r²SCAN predicts that Ag₂ScCa [No. 123] has an optical absorption per unit volume of a small spherical particle in water between 400 and 700 nm of 36 μm²/μm³ and an optical absorption per unit volume of a small spherical particle in water between 700 and 1350 nm of 8.6 μm²/μm³. r²SCAN predicts that RhRuCrSi [No. 216] has an optical absorption per unit volume of a small spherical particle in water between 400 and 700 nm of 9.4 μm²/μm³ and an optical absorption per unit volume of a small spherical particle in water between 700 and 1350 nm of 2.6 μm²/μm³. r²SCAN predicts that Sr4Pt [Pm-3m] has an optical absorption per unit volume of a small spherical particle in water between 400 and 700 nm of 50 μm²/μm³ and an optical absorption per unit volume of a small spherical particle in water between 700 and 1350 nm of 6.8 μm²/μm³. r²SCAN predicts that Zn₈Ni₃Sc₃ [No. 71] has an optical absorption per unit volume of a small spherical particle in water between 400 and 700 nm of 21 μm²/μm³ and an optical absorption per unit volume of a small spherical particle in water between 700 and 1350 nm of 4.1 μm²/μm³. r²SCAN gives ZrCuZn5 [P4/mmm] an optical absorption per unit volume of a small spherical particle in water between 400 and 700 nm of 16 μm²/μm³ and an optical absorption per unit volume of a small spherical particle in water between 700 and 1350 nm of 8.3 μm²/μm³. r²SCAN gives C15 Cr₂Ta an optical absorption per unit volume of a small spherical particle in water between 400 and 700 nm of 7.8 μm²/μm³ and an optical absorption per unit volume of a small spherical particle in water between 700 and 1350 nm of 2.6 μm²/μm³. r2SCAN+rVV10 predicts that La₆CSe₅ [No. 12] has an optical absorption per unit volume of a small spherical particle in water between 400 and 700 nm of 13 μm²/μm³ and an optical absorption per unit volume of a small spherical particle in water between 700 and 1350 nm of 26 μm²/μm³. r²SCAN predicts that PdNiAs [No. 62] has an optical absorption per unit volume of a small spherical particle in water between 400 and 700 nm of 18 μm²/μm³ and an optical absorption per unit volume of a small spherical particle in water between 700 and 1350 nm of 5.0 μm²/μm³. r2SCAN+rVV10 gives Ca2P [I4/mmm] an optical absorption per unit volume of a small spherical particle in water between 400 and 700 nm of 5.7 μm²/μm³ and an optical absorption per unit volume of a small spherical particle in water between 700 and 1350 nm of 2.9 μm²/μm³. r²SCAN predicts that TiTa3Mo2 [P4/mmm] has an optical absorption per unit volume of a small spherical particle in water between 400 and 700 nm of 13 μm²/μm³ and an optical absorption per unit volume of a small spherical particle in water between 700 and 1350 nm of 4.7 μm²/μm³. r²SCAN gives ZnRh₄Ni₄ [No. 139] an optical absorption per unit volume of a small spherical particle in water between 400 and 700 nm of 12 μm²/μm³ and an optical absorption per unit volume of a small spherical particle in water between 700 and 1350 nm of 2.7 μm²/μm³. r²SCAN predicts that AlPdBaSi₂ [No. 119] has an optical absorption per unit volume of a small spherical particle in water between 400 and 700 nm of 14 μm²/μm³ and an optical absorption per unit volume of a small spherical particle in water between 700 and 1350 nm of 6.7 μm²/μm³. r²SCAN predicts that PtMgBa [No. 129] has an optical absorption per unit volume of a small spherical particle in water between 400 and 700 nm of 23 μm²/μm³ and an optical absorption per unit volume of a small spherical particle in water between 700 and 1350 nm of 5.8 μm²/μm³. r²SCAN predicts that Ir₃Sc [No. 139] has an optical absorption per unit volume of a small spherical particle in water between 400 and 700 nm of 11 μm²/μm³ and an optical absorption per unit volume of a small spherical particle in water between 700 and 1350 nm of 3.4 μm²/μm³. r²SCAN gives Ir₃Mn [No. 139] an optical absorption per unit volume of a small spherical particle in water between 400 and 700 nm of 7.9 μm²/μm³ and an optical absorption per unit volume of a small spherical particle in water between 700 and 1350 nm of 2.6 μm²/μm³. r²SCAN gives RhRuNbSc [No. 216] an optical absorption per unit volume of a small spherical particle in water between 400 and 700 nm of 11 μm²/μm³ and an optical absorption per unit volume of a small spherical particle in water between 700 and 1350 nm of 5.1 μm²/μm³. r²SCAN gives CuZrSi [No. 139] an optical absorption per unit volume of a small spherical particle in water between 400 and 700 nm of 13 μm²/μm³ and an optical absorption per unit volume of a small spherical particle in water between 700 and 1350 nm of 6.5 μm²/μm³. r²SCAN predicts that AuIr₄Nb₅ [No. 123] has an optical absorption per unit volume of a small spherical particle in water between 400 and 700 nm of 9.7 μm²/μm³ and an optical absorption per unit volume of a small spherical particle in water between 700 and 1350 nm of 5.7 μm²/μm³. r²SCAN predicts that TaBa₃Li₂O₆ [No. 164] has an optical absorption per unit volume of a small spherical particle in water between 400 and 700 nm of 2.4 μm²/μm³ and an optical absorption per unit volume of a small spherical particle in water between 700 and 1350 nm of 3.0 μm²/μm³. r²SCAN predicts that Ir₄HfY₂Si₃ [No. 115] has an optical absorption per unit volume of a small spherical particle in water between 400 and 700 nm of 12 μm²/μm³ and an optical absorption per unit volume of a small spherical particle in water between 700 and 1350 nm of 6.1 μm²/μm³. r²SCAN predicts that HfIrAl5 [P4/mmm] has an optical absorption per unit volume of a small spherical particle in water between 400 and 700 nm of 16 μm²/μm³ and an optical absorption per unit volume of a small spherical particle in water between 700 and 1350 nm of 6.1 μm²/μm³. r²SCAN gives MgPd5P [P4/mmm] an optical absorption per unit volume of a small spherical particle in water between 400 and 700 nm of 15 μm²/μm³ and an optical absorption per unit volume of a small spherical particle in water between 700 and 1350 nm of 4.4 μm²/μm³. r²SCAN predicts that Al₂Au₃NiHf₂ [No. 156] has an optical absorption per unit volume of a small spherical particle in water between 400 and 700 nm of 12 μm²/μm³ and an optical absorption per unit volume of a small spherical particle in water between 700 and 1350 nm of 5.6 μm²/μm³. r²SCAN predicts that CuPt₂Sr₂ [No. 71] has an optical absorption per unit volume of a small spherical particle in water between 400 and 700 nm of 19 μm²/μm³ and an optical absorption per unit volume of a small spherical particle in water between 700 and 1350 nm of 8.4 μm²/μm³.